DFT results

[r2SCAN] Ag2GeSTe2 [Cmc2_1]: cell volume per atom = 27.9 Å³/atom
[r2SCAN] Pt3PdCoNiSi3Ge3 [Pm], (1+1) SL: cell volume per atom = 14.2 Å³/atom